DFT results

Within r²SCAN+rVV10, the etch step *OH + *OH → *O + H2O(g) (H2O forming from OH and a neighbouring OH; once the site has reacted with 2 HCl) on bare a-HfO₂ (in-plane supercell area: 1.19 nm2) (remark: not checked against measurements; a better way to the gas may need less; one patch of a glass that a learned potential made) is found to have a desorption energy of the gaseous product of 1.32 eV. Within RPBE//r²SCAN+rVV10, the etch step (*N)2(*NH)SiF + PF5(g) → (*N)2SiF2···*NH(PF4) (PF5 adding across the Si-N back bond (to *NH)) on β-Si3N4(0001) with 6.0 NH2 and 6.0 NH per nm² (1.50 nm² cell) (remark: not checked against measurements) is found to have an adsorption energy before reaction (negative if bound) of 0.25 eV. The reaction Ru* + 2 HCl(g) + 2 PMe3(g) → RuCl2(PMe3)2(g) + H2(g) at the added Ru atom (originally bonded to 3 Ru) on (0001) surface of ruthenium with one adatom (in-plane supercell area: 1.57 nm2) was studied in RPBE//r²SCAN+rVV10 (remark: not checked against measurements; its electronic state is in doubt), where its overall reaction energy per atom removed equals -2.31 eV. A Zn atom (bonded to 5 O; to 4 O without the defect; 3.79 Å from the defect) at an O vacancy holding one H (charge -1; as H on metal; the missing O was bonded to 1 In, 1 Ga and 1 Zn; nearest metals Zn at 1.8 Å, In at 1.8 Å, In at 2.8 Å, In at 2.9 Å and Ga at 3.1 Å) in amorphous oxide with a metal composition of In:Ga:Zn = 4:2:3 was studied in HSE06 on r²SCAN geometries (remark: such values missed their lab check; a learned potential made the glass; metals trap two of the electrons, and in HSE06 such forms are almost never as stable as charge +1), where its quadrupole coupling C_Q of ⁶⁷Zn equals 13.9 MHz. Within HSE06 on r²SCAN geometries, an O atom (bonded to 3 In and 1 Zn; 3.20 Å from the defect) at an O vacancy (charge 0; the missing O was bonded to 1 In and 2 Ga; nearest metals Ga at 1.5 Å, Ga at 1.6 Å, In at 2.7 Å, Zn at 3.3 Å and In at 3.5 Å) in amorphous oxide with a metal composition of In:Ga:Zn = 1:3:2 (remark: such values missed their lab check; a learned potential made the glass) is found to have a quadrupole coupling C_Q of ¹⁷O of -2.97 MHz. the reaction CH3CH(CH2)NCHCNC(CH2)CH2* → CH3CH(CH2)NCHCNCCH2* + CH2* on Ni-terminated δ-Ni2Si(100) (axes b < a < c) was studied in RPBE//rev-vdW-DF2 (remark: not checked against measurements), where its reaction energy (each species adsorbed separately) equals 0.71 eV. Within scalar-relativistic r²SCAN, the copper–mercury neutral-atom pair in isolation (lowest electronic state located, positive if the negative end points away from Hg) is found to have a dipole moment (2.4 Å apart) of 0.60 D. an In atom inserted into amorphous Al₃O₃N (q = +1, EF = Eg/2 above the VBM, average of the lowest-energy sites of all cells) was studied in HSE06 on r²SCAN geometries (remark: not checked against measurements; a learned potential made the glass), where its solution energy (against a free In atom) equals -0.57 eV. Within ωB97M(2)//PBE0-D3(BJ), the gas-phase reaction Pt(acac)2 → Pt(acac)(CH3) + CH3C(O)CHCO (acac: acetylacetonate) (remark: the same calculation in ωB97M-V missed its lab check on main-group barriers; the saddle lies below the separated products; a bond opens before this saddle, over an unknown barrier) is found to have an activation enthalpy at 298 K (one step) of 186.7 kJ/mol. Ta(NH₂)* + HF* formation from Ta(NH₂)(HF)* on the (10-11) plane of ε-TaN with a terminating N layer was studied in RPBE//rev-vdW-DF2 (remark: freeing the products takes more than this barrier; a reactant or product has no intact minimum), where its activation barrier from the adsorbed reactant equals 0.13 eV. a free-standing (011) film of 3 cation layers cut from non-polar orthorhombic (Pbcn) ZrO2 (indexed on a 5.0 × 5.6 × 5.2 Å cell, bare) was studied in r²SCAN+rVV10 (remark: not checked against measurements; the Pbcn crystal isn't quite a minimum; the film left that phase as it relaxed, and what it became depends on the search; the k-mesh can miss a band edge), where its ionisation energy (mean of both faces) equals 7.62 eV, its electron affinity (mean of both faces) equals 3.42 eV and its calculated band gap (counting any surface states) equals 4.2 eV. interstitial H in amorphous In-Ga-Zn oxide (In:Ga:Zn = 2:1:3) (charge +1, as a hydroxyl whose O is bonded to Zn at 1.98 Å, In at 2.17 Å, Zn at 2.19 Å, with the next O 1.49 Å from H) was studied in DFT (r2SCAN) (remark: a learned potential made the glass; this method's wavenumbers just missed their lab check), where its harmonic O-H stretch wavenumber equals 2744 cm-1, its O-H bond length equals 1.013 Å and its Bader charge of H equals 0.62 e. Within a mean-field microkinetic model on r²SCAN+rVV10//rev-vdW-DF2 (worse than guessing on published processes), the thermal ALD recipe for CoSi₂ on silicon-terminated CoSi₂(111) with CoCl₂·TMEDA dosed before SiH₃Cl (doses: 10 Pa for 2 s then 100 Pa for 10 s, with 5 s purges, tmeda: tetramethylethylenediamine) (remark: this model missed its lab check; growth from the precursor alone may be false; the precursor already loosens a ligand as it lands; the model has no sink for the precursor's carbon, so any that stays limits growth; no sign that the precursor is stable; some by-products' volatility is assumed; saturation is unsure, as dense layers rebuild the surface; a dose's limit may be the assumed depth at some temperatures) is found to have a highest temperature of the ALD window (scanned from 50 to 400 °C) of 400 °C. tBuNH2 adsorbed on Ir(111), with a quarter layer of O in fcc hollows (2×2) (adsorbed as the whole molecule, 0.98 per square nanometre) was studied in r²SCAN+rVV10 (remark: not checked against measurements), where its adsorption energy (negative if bound) equals -1.90 eV. Hf on Al's site in Al3Hf in I4/mmm (the 2b Al site, D022 structure) was studied in PBEsol + defect scattering theory (remark: not checked against measurements; spin-orbit coupling would change it), where its residual resistivity in the dilute limit (averaged over directions) equals 8.28 μΩ cm per at.%. a single Mo adatom on clean RuAl(110) was studied in rev-vdW-DF2, where its distance to the nearest Ru atom (at its lowest site) equals 2.28 Å, its height above the clean surface's outermost atom (at its lowest site) equals 1.63 Å, its Bader charge (at its lowest site) equals -0.16 e and its magnitude of its Hirshfeld spin moment (at its lowest site) equals 0.00 μB. An O atom (bonded to 4 In; 3.02 Å from the defect) at an O vacancy holding two H (charge +2; as one H on metal and a hydroxyl; the missing O was bonded to 2 In, 1 Ga and 1 Zn; nearest metals Ga at 1.7 Å, Zn at 2.0 Å, In at 2.6 Å, In at 2.9 Å and Ga at 3.1 Å) in InGaZnO₄ in a low-density amorphous state at 5.53 g/cm³ was studied in HSE06 on r²SCAN geometries (remark: such values missed their lab check; a learned potential made the glass), where its quadrupole coupling C_Q of ¹⁷O equals 3.11 MHz. Within optB88-vdW//rev-vdW-DF2, the reaction Co(iPr-dad)* → Co(CH3CH(CH3)NCHCHNC(CH3)CH3)* + H* on Al/Co-terminated CoAl(110) (iPr-dad: 1,4-diisopropyl-1,4-diazabutadiene) (remark: this method puts whole depositions too far uphill) is found to have a reaction energy (each species adsorbed separately) of -0.30 eV. Within r²SCAN-D4//ωB97X-D3(BJ), the gas-phase dissociative ionization e⁻ + Mo(O)EtCl → Mo(O)Et + Cl⁺ + 2 e⁻ (remark: not checked against measurements; a ground state's spin is unsure) is found to have a thermochemical threshold energy at 0 K of 17.59 eV. Within DFT (PBEsol), a magnesium interstitial (Mgᵢ) in 4H-SiC (4H structure, net charge +2) (remark: from a small supercell, whose images affect the defect strongly) is found to have a distance from Mg to C (the 3 nearest C) of 2.02 Å, a stretching force constant between Mg and C (the 3 nearest C) of 8.1 eV/Å², a distance from Mg to Si (the 3 nearest Si) of 2.24 Å, a stretching force constant between Mg and Si (the 3 nearest Si) of 12.2 eV/Å², a distance from Mg to C (the 4th to 6th nearest C) of 2.38 Å and a stretching force constant between Mg and C (the 4th to 6th nearest C) of 0.1 eV/Å². the gas-phase dissociative electron attachment e⁻ + AsH2Me → AsHMe⁻ + H was studied in ωB97M-V//ωB97X-D3(BJ) (remark: not checked against measurements), where its thermochemical threshold energy at 0 K equals 2.18 eV. the bimolecular surface step from Al(N(CH₃)₂)3* + TaCl₅* to Al(N(CH₃)₂)3Cl* + TaCl₄* on Al₃Ta(110) terminated by Al atoms was studied in harmonic transition-state theory on optB88-vdW//rev-vdW-DF2 (remark: the same calculation in rev-vdW-DF2 missed its lab check on barriers; the program warned about an electronic state), where its log10 of the backward rate constant in s⁻¹ (300 °C, per site at unit coverages) equals -1.9. SiBr adsorbed on Mo/Si-terminated tetragonal MoSi2(110) was studied in r²SCAN+rVV10//rev-vdW-DF2 (remark: the same calculation in rev-vdW-DF2 missed its lab check; some starts fell apart, so it may be short-lived), where its formation energy (against SiH4(g), HBr(g) and H2(g)) equals -1.65 eV. Within rev-vdW-DF2, atomic Si on the Pd(100) surface (1.6 Si atoms/nm², most stable site) is found to have a height of Si above the clean surface's top atoms of 0.89 Å, a distance from Si to the nearest Pd of 2.27 Å and a Bader charge of Si of 1.12 e. the elementary step H₂* → 2H* on Mo(110) with a F precoverage of 7.1 × 10¹⁴ atoms/cm² (periodic surface cell of 1.12 square nanometres) was studied in r²SCAN+rVV10//rev-vdW-DF2 (remark: the same calculation in rev-vdW-DF2 missed its lab check on clean surfaces' barriers; the layer rearranges into a higher form than its reference, and a lower one may exist; the saddle has no imaginary mode on a rigid slab; the saddle is mainly another motion than the bond's breaking), where its activation barrier from the adsorbed reactant equals 0.05 eV. Within r²SCAN+rVV10, the band of the antisymmetric C-H stretch of CH3 bonded to O (4 modes per cell) at the reacting site after the step O-H* + Si(nPr)(OMe)3 → O-Si(nPr)(OMe)2* + MeOH on α-cristobalite SiO2(101) with 4.9 single silanols per nm² (1.6 nm² cell) (remark: not checked against measurements; the product may have lower forms) is found to have an infrared intensity (per cell, field normal to the surface) of 18 km/mol. Within r²SCAN+rVV10, the etch step (*Si)GeH2F → *SiF + GeH2(g) (GeH2 leaving) on Si(111) surface with each topmost Si atom bonded to one H atom (lateral cell size: 1.15 nm²) (remark: its k-points omit Γ, so the gap may be too wide; the saddle covers only part of the step) is found to have a calculated gap of the thin slab with its surface states (at the transition state) of 1.41 eV. Within r²SCAN+rVV10, the polar Pca2₁ phase of Hf₀.₅Zr₀.₅O₂ with 6.25 cat.% La and compensating vacancies on 1.56% of O sites (stress-free cell, one SQS of composition Hf₁₅Zr₁₅La₂O₆₃, uniform +P to -P reversal, polar ↔ spacer layers) is found to have a volume per cation site (at the transition state) of 34.24 Å³ and a calculated band gap (at the transition state) of 4.1 eV. Within ωB97M-V without VV10//ωB97X-D3(BJ), gaseous Sb(OH)2 (name: dihydroxoantimony) (remark: not checked against measurements) is found to have a mean static electronic polarizability of 7.47 Å³. Within optB88-vdW//rev-vdW-DF2, scission of CH₂CCHCCH* into CHCCHCCH* and H* on the (011) face of PtSi terminated by Si (axes b < a < c) (remark: the same calculation in rev-vdW-DF2 missed its lab check) is found to have an activation barrier from the adsorbed reactant of 1.78 eV and an energy of the transition state relative to the gas-phase reactant of -1.54 eV. A lanthanum atom occupying a zirconium lattice site (La_Zr) in monoclinic HfZrO₄ in Pc (polar orthorhombic phase, Hf and Zr in alternate (001) planes, charge +1, spin 1, about C1 symmetry, nucleus: O with 1 O at 2.08 Å, 2 Hf at 2.20 to 2.31 Å and 2 Zr at 2.22 to 2.27 Å, 6.4 Å from the atom with the most spin) was studied in hybrid DFT (HSE06) (remark: a lower, rearranged state exists; the defect's images may have set the spin's place), where its isotropic ¹⁷O hyperfine coupling a equals -35.6 MHz, its axial ¹⁷O hyperfine coupling b (A∥ = a + 2b) equals -32.1 MHz, its quadrupole coupling eQVzz/h of ¹⁷O equals -6.30 MHz, its field-gradient asymmetry η equals 0.20, its net spin on the atom (in its Voronoi cell) equals 0.392 electrons and its net s spin on the atom (in its PAW sphere) equals 0.011 electrons. Within unimolecular rate theory on ωB97M(2)//PBE0-D3(BJ), gaseous CH2CO (10 Pa in N₂ diluent (100 Pa)) (remark: the same calculation in ωB97M-V missed its lab check on main-group rates; faster routes may be missing; the fastest channel needs a change of spin, so may be far slower) is found to have a log10 of an upper bound on the total one-step unimolecular decomposition rate in s⁻¹ (100 °C) of -32.1, a log10 of an upper bound on the total one-step unimolecular decomposition rate in s⁻¹ (200 °C) of -22.6, a log10 of an upper bound on the total one-step unimolecular decomposition rate in s⁻¹ (300 °C) of -16.5 and a log10 of an upper bound on the total one-step unimolecular decomposition rate in s⁻¹ (400 °C) of -12.2.